DFT results

Compound	Space group	System	Functional	net magnetic moment μ [μB/atom]
Co₃Ni	P6₃/mmc	-	PBEsol+SOC	1.4
TiNiSn (titanium nickel tin)	F4̄3m	using the ZrNiSn cell parameters	DFT-HSE06	0.0